DFT results

InGaZnO<sub>4</sub> (amorphous, low density, 5.24 g/cm³), Zn atom (bonded to 4 O at 1.93 to 2.09 Å), defect-free, quenched sample 5
functional: r2SCAN
remark: such values missed their lab check; a learned potential made the glass
⁶⁷Zn quadrupole coupling constant (C_Q): -23.0 MHz
asymmetry parameter η of the electric field gradient tensor: 0.82

clean AlN(10-10), C atom (in C4H12NSi; bonded to 3 H and Si; one of 2 alike) of reacted SiMe3(NMe2) (split into C4H12NSi (on Al and N) and CH3 (on Al)), coverage 1.08 per nm²
functional: HSE06 ΔSCF on r2SCAN+rVV10 geometries
remark: not checked against measurements; other products may be lower
C 1s core-level shift relative to C bonded to 3 H and one Si in gas-phase SiMe3(NMe2): -0.46 eV

c-boron arsenide, hydrogen–arsenic defect pair (H<sub>i</sub>–As<sub>B</sub>), in its lowest form at each charge
functional: HSE06
remark: not checked against measurements
CTL (0/-1) referenced to the valence band edge, cell volume changed hydrostatically by -1.5%: 1.669 eV
CTL (0/-1) referenced to the valence band edge, cell volume changed hydrostatically by +1.5%: 1.663 eV
E<sub>v</sub>-referenced 0/-1 charge-state transition energy at -2% biaxial strain in the (001) plane, most favourable orientation: 1.534 eV
defect level E(0/-1) − E<sub>v</sub> in the most stable orientation, uniaxially stressed along [110] to -1% strain: 1.598 eV
defect level E(0/-1) − E<sub>v</sub> in the most stable orientation, uniaxially stressed along [110] to +1% strain: 1.618 eV

electron-induced dipolar dissociation of gaseous MnOBr<sub>2</sub> into O⁻ and MnBr<sub>2</sub>⁺
functional: ωB97M-V//ωB97X-D3(BJ)
remark: not checked against measurements; unsure, as CCSD(T) disagrees; spin-contaminated
minimum energy thermochemically required for the reaction at 0 K: 10.93 eV

e + BBr<sub>2</sub>(SH) → Br + BBr(SH)+ + 2e (dissociative ionization, gas phase)
functional: ωB97M-V//ωB97X-D3(BJ)
remark: not checked against measurements
minimum energy thermochemically required for the reaction at 0 K: 11.22 eV

a-Al<sub>2</sub>O<sub>3</sub> (7.2 OH/nm²), reaction [C5H7O2]* + Mo(C6H6)2 → [C5H7O2]Mo(C6H6)* + C6H6 at a full inhibitor layer of acetylacetone (enol) (bound by Hacac + OH* → C5H7O2* + H2O; 3.6 per nm²), 1.11 nm² cell
functional: rev-vdW-DF2//r2SCAN+rVV10
remark: not checked against measurements; a structure isn't fully relaxed; from a constrained structure, not a true saddle; one patch of a glass that a learned potential made; the slab has a lower form; the top may be a constrained point on the way into the layer; the true top may be higher
apparent activation energy relative to the separated reactants: 1.37 eV

HfF<sub>4</sub> adsorbed on OH-terminated amorphous HfO<sub>2</sub> (6.7 OH nm⁻²), coverage 0.84 per nm², intact
functional: RPBE-D3//r2SCAN+rVV10
remark: not checked against measurements; one small patch, and a learned potential made the glass
energy of adsorption, negative when adsorption is favorable: -1.97 eV

(0001) face of ruthenium with 25% of its hcp hollows filled by oxygen in a 2×2 superstructure, Cl atom (in C2H6ClSi; bonded to Si, and to Ru of the surface) of reacted SiMe2Cl2 (split into C2H6ClSi (on O and Ru) and Cl (on Ru)), coverage 0.99 per nm²
functional: r2SCAN ΔSCF on r2SCAN+rVV10 geometries
remark: not checked against measurements; other products may be lower
core-level Cl 2p3/2 binding-energy shift (relative to Cl bonded to Si in gaseous SiMe2Cl2, after adding the adsorbate-free surface's work function): -1.06 eV
initial-state part of the Cl 2p3/2 shift (relative to Cl bonded to Si in gaseous SiMe2Cl2, after adding the adsorbate-free surface's work function): 1.40 eV
final-state (screening) part of the Cl 2p3/2 shift (relative to Cl bonded to Si in gaseous SiMe2Cl2, after adding the adsorbate-free surface's work function): -2.46 eV

first transition state in the aqueous cleavage of the Si-O bond of Si(OH)3-OB(OH)2 (a cluster model of borosilicate glass) by F⁻, 3 further explicit waters, etchant at 1 mol/L, associative path; at this point: Si-F forms
functional: ωB97M-V/SMD//B3LYP-D4
bond order (Wiberg) of the Si–O linkage to the departing fragment: 0.67
partial charge on the central Si from IAO population analysis: 1.92 e
partial charge on the leaving oxygen from intrinsic atomic orbital analysis: -0.88 e
WBI of the forming Si–F bond: 0.24

a-SiO<sub>2</sub> (4.1 OH/nm²), reaction O-H* + HfCl4 → O-HfCl3* + HCl at a full inhibitor layer of benzotriazole (bound by benzotriazole + OH* → C6H4N3* + H2O; 2.1 per nm²), 1.45 nm² cell
functional: HSE06-D3(BJ)//r2SCAN+rVV10
remark: not checked against measurements; one patch of a glass that a learned potential made; the slab has a lower form
apparent activation energy relative to the separated reactants: -0.33 eV
E<sub>TS</sub> − E<sub>IS</sub>, with the adsorbed state as initial state (IS): 0.85 eV
transition-state energy difference between the inhibited and uninhibited surfaces (inhibited − uninhibited, each at its best site): 0.40 eV
reaction energy from the separated reactants to the adsorbed products: -0.39 eV
net reaction energy with reactants and products at infinite separation: -0.24 eV

dissociative (e,2e) ionization of gas-phase Co(CO)<sub>3</sub>(NO) to CO⁺ and neutral Co(CO)<sub>2</sub>(NO)
functional: ωB97M-V//ωB97X-D3(BJ)
remark: not checked against measurements; spin-contaminated
minimum energy thermochemically required for the reaction at 0 K: 15.42 eV

wurtzite AlN(0001) capacitor with shorted NbN(110) electrodes, 8 cation planes thick, rock-salt NbN strained to fit the film, abrupt single-domain model
functional: PBEsol on r2SCAN+rVV10 geometries
remark: the same calculation in HSE06 missed its lab check
E<sub>C</sub> − E<sub>F</sub> at the interface that the polarisation points away from: 2.53 eV
φ<sub>Bn</sub> at the interface where P points from the film into the electrode: 1.88 eV
φ<sub>Bp</sub> at the interface where P points from the electrode into the film: 1.67 eV
φ<sub>Bp</sub> at the interface where P points from the film into the electrode: 2.32 eV

isolated system of one neutral aluminum atom and one neutral sulfur atom, lowest electronic state found, head-on collision, by centre-of-mass energy
functional: scalar-relativistic Hartree-Fock
remark: not checked against measurements
r<sub>min</sub>(E = 1 eV): 1.615 Å
r<sub>min</sub>(E = 3 eV): 1.544 Å
r<sub>min</sub>(E = 10 eV): 1.392 Å
r<sub>min</sub>(E = 30 eV): 1.171 Å
r<sub>min</sub>(E = 100 eV): 0.856 Å
r<sub>min</sub>(E = 300 eV): 0.615 Å

Zr_Mo–H_ad complex in free-standing monolayer 2H-MoS<sub>2</sub>
functional: HSE06
remark: the same atoms are lower as another defect; such sites, shapes and spins missed their lab check
minimum Zr–S distance for defect charge 0: 2.48 Å
Q<sub>B</sub>(Zr) at q = 0: 1.90 e
minimum H–S distance for defect charge 0: 1.35 Å
H height above the top atomic layer in charge state 0: 1.27 Å
Q<sub>B</sub>(H) at q = 0: 0.08 e
total spin magnetization for charge state -1: 0.0 μ_B

SiO<sub>2</sub>/Si<sub>3</sub>N<sub>4</sub> interface model 2, N dangling bond (backed by two Si) (charge 0; spin moment 1 μB; 5.1 Å into the amorphous Si3N4 from the interface; nearest its centre are N at 0.0 Å, Si at 1.7 Å and Si at 1.7 Å) in a stack
functional: PBEsol on HSE06 geometries
remark: atoms' shifts narrowly missed their lab check; one small model of the interface
defect-induced chemical shift of the silicon 2p binding energy (initial state, one atom, higher-valued of 2 environments at 3.7 Å from the defect centre): 0.08 eV
defect-induced initial-state N 1s core-level shift for one atom 3.7 Å from the defect center: -0.15 eV
defect-induced initial-state Si 2p core-level shift for one atom 3.8 Å from the defect center: 0.09 eV

reaction [TiOCl<sub>2</sub>(H<sub>2</sub>O)<sub>3</sub>] + Cl⁻ + H⁺ ⇌ [TiCl<sub>3</sub>(OH)(H<sub>2</sub>O)<sub>2</sub>] + H<sub>2</sub>O in aqueous solution
functional: r2SCAN-D4/SMD//B3LYP-D4 with no outer waters and a literature proton hydration energy
remark: not checked against measurements, and ωB97M-V/SMD's mean absolute error on binding constants is 8.1 log units; a structure keeps a stray imaginary mode
log_10 K (25 °C): 5.8

gas-phase abstraction from SiCl(CH<sub>3</sub>)<sub>3</sub> by atomic hydrogen to form SiCl(CH<sub>2</sub>)(CH<sub>3</sub>)<sub>2</sub> and H<sub>2</sub>
functional: CCSD(T)//ωB97X-D3(BJ)
ΔH<sub>rxn</sub> at 298 K: -10.3 kJ/mol

OSG (SiCOH) with two methyl groups per three Si atoms (modeled as Si<sub>27</sub>C<sub>18</sub>O<sub>45</sub>H<sub>54</sub>), reaction Si-O + HCl → Si-Cl + H-O of one molecule with one Si-O bond, at one 1.62 Å bond picked as typical, with the attacked Si bonded to 4 O, and the leaving O to 2 Si at an angle of 145° to the bond
functional: r2SCAN on r2SCAN+rVV10 geometries
remark: the same calculation in r2SCAN+rVV10 missed its lab check on reaction energies; the glass is a bond-switching model
ΔE<sub>r</sub> with respect to the isolated gas molecule and the empty glass host (exothermic if < 0): 0.77 eV

the gas-phase reaction Al(MeCp)(CH3)2 → Al(CH3)2 + MeCp
functional: rev-vdW-DF2//PBE0-D3(BJ)
remark: not checked against measurements
enthalpy of reaction at 298 K: 301.4 kJ/mol

bare anatase TiO2(101)
functional: r2SCAN+rVV10
remark: a thin slab's edges, which may be those of its other face
valence band maximum relative to vacuum: -7.74 eV
absolute CBM position (vacuum level at 0): -5.00 eV

clean Mo(110) surface, reaction Ru(tmm)(CO)3 → Ru(tmm)(CO)3* (between the inhibitors; Ru(tmm)(CO)3 = tricarbonyl(trimethylenemethane)ruthenium) at a full inhibitor layer of ethanol (bound by EtOH → C2H5O* + ½ H2; 5.9 per nm²), less one molecule per cell,, 1.54 nm² cell, gas at 10 Pa
functional: transition-state theory on r2SCAN+rVV10
remark: not checked against measurements; a lower path may exist; from a constrained structure, not a true saddle; the inhibitors move aside, over an unknown barrier; the reference layer relaxed to a lower form; the top may be a constrained point on the way into the layer; with estimated vibrations
log10(r<sub>net</sub> / s⁻¹) per site at 150 °C, competing reactions neglected: -12.5
log10(r<sub>net</sub> / s⁻¹) per site at 250 °C, competing reactions neglected: -10.6
log10(r<sub>net</sub> / s⁻¹) per site at 350 °C, competing reactions neglected: -9.2

CoCp2 adsorbed on β-Si3N4(0001) with 6.0 F and 6.0 NH per nm², coverage 0.67 per nm², intact
functional: r2SCAN+rVV10
slab deformation energy: 0.01 eV
E<sub>def</sub>(adsorbate): 0.02 eV
adsorbate-surface interaction energy relative to the deformed fragments: -0.56 eV
nonlocal dispersion contribution to the adsorption energy: -0.43 eV

ZrCl<sub>2</sub>(NH<sub>2</sub>)⁺ → NH<sub>2</sub>⁺ + ZrCl<sub>2</sub> (gas phase)
functional: ωB97M-V//ωB97X-D3(BJ)
remark: not checked against measurements
energy of dissociation at 0 K: 8.52 eV

benzotriazole adsorbed on bare Rh(111), coverage 1.01 per nm², intact
functional: vdW-DF2
shortest N_ads–Rh_surf bond distance: 2.15 Å

hexagonal gallium nitride, vacancy–silicon defect pair (V<sub>Ga</sub>–Si<sub>Ga</sub>), charge +1, spin 3/2, about C1 symmetry, nucleus: Ga with 4 N at 1.93 to 1.94 Å, 3.89 Å from the atom with the most spin, mean of 2 alike
functional: HSE06
remark: a state with opposed spins is lower; the ground state is unsure; the isotropic part lacks core polarization
isotropic hf interaction constant a of ⁶⁹Ga: -35.1 MHz
axial hyperfine coupling constant b of ⁶⁹Ga (with A∥ = a + 2b): -0.36 MHz

reaction ScCp3* + H* → ScCp2* + CpH* on Al/Sc-terminated Al3Sc(111)
functional: harmonic transition-state theory on optB88-vdW//rev-vdW-DF2
remark: the same calculation in rev-vdW-DF2 missed its lab check on barriers; only an estimate, as no saddle converged
log10 of the forward rate constant in s⁻¹ at 200 °C, per site at unit coverages: -6.7
log10 of the forward rate constant in s⁻¹ at 300 °C, per site at unit coverages: -3.3
log10 of the forward rate constant in s⁻¹ at 400 °C, per site at unit coverages: -0.9
300 °C reverse rate constant per site at unit coverages, log10(k/s⁻¹): -1.2

gas-phase reaction ZrCp2(NH2)2 → ZrCp2(NH2) + NH2
functional: a collision-limit estimate on r2SCAN-D4//PBE0-D3(BJ)
remark: not checked against measurements
log10(k∞,max/s⁻¹) at 200 °C: -17.1
log10(k∞,max/s⁻¹) at 300 °C: -11.0
log10(k∞,max/s⁻¹) at 400 °C: -6.8

interstitial S at the asymmetric 52.2° grain boundary (3 -4 0)/(2 -11 10) (Σ75) in fcc Cu, site ranked 2 of 62 from the most stable by a learned potential, 1.04 solute atoms per nm²
functional: LAK + Landauer transport
remark: the same calculation in r2SCAN missed its lab check on pure metals' clean boundaries
increase in resistance-area product over the clean boundary: 0.111 fΩ m²
resistance–area product (RA): 0.313 fΩ m²
1 − T̄ (T̄ = mean electron transmission probability): 26.7 %
area-normalized Landauer conductance: 0.8546 ×10¹⁵ S/m²

gas-phase dissociative ionization e⁻ + PMe3 → PMe2 + CH3⁺ + 2 e⁻
functional: r2SCAN-D4//ωB97X-D3(BJ)
remark: not checked against measurements
minimum energy thermochemically required for the reaction at 0 K: 12.97 eV

amorphous oxide with a metal composition of In:Ga:Zn = 4:1:1, O atom (neighbours Zn at 1.97 Å (which has 4 O), In at 2.17 Å (5 O), In at 2.25 Å (6 O), In at 2.33 Å (6 O)), defect-free, quenched sample 1
functional: LAK ΔSCF on r2SCAN geometries
remark: not checked against measurements; a learned potential made the glass
O 1s core-level binding energy shift relative to the O average in the defect-free film: -0.18 eV

Hf<sub>0.5</sub>Zr<sub>0.5</sub>O<sub>2</sub>:Be (Pca2₁, 3.12% cation-site substitution, 1.56% of O sites vacant for charge balance), (111) film at +2% biaxial strain, one quasi-random Zr16Hf15BeO63 cell, single domain, axis 1 the long one and 3 along the polarization as counted from fluorite
functional: PBEsol
remark: not checked against measurements
stress-form piezoelectric constant (e33): -1.03 C m⁻²
stress-form piezoelectric constant (e31): -1.61 C m⁻²
stress-form piezoelectric constant (e32): -1.52 C m⁻²
stress-form piezoelectric constant (e15): -0.10 C m⁻²
stress-form piezoelectric constant (e24): 0.95 C m⁻²

reaction [Zr(OH)<sub>4</sub>(H<sub>2</sub>O)<sub>2</sub>] + Cl⁻ + H⁺ ⇌ [ZrCl(OH)<sub>3</sub>(H<sub>2</sub>O)<sub>2</sub>] + H<sub>2</sub>O in aqueous solution
functional: ωB97M-V/SMD//B3LYP-D4 with 12 explicit outer waters
remark: not checked against measurements, and ωB97M-V/SMD's mean absolute error on binding constants is 1.8 log units
log_10 K (25 °C): 2.4
standard Gibbs free energy of reaction at 25 °C: -13.8 kJ/mol